First-principles data

1. Se vacancy with added 2 H near the interface of amorphous HfO2 on monolayer WSe2, 1L-WSe$_2$ side of interface 1, defect-interface separation 1.6 Å: TASK (remark: one site in one model; shallow levels aren't counted) stable charge with the Fermi level at the VBM of monolayer WSe2 2 e, stable charge with the Fermi level at the CBM of monolayer WSe2 -1 e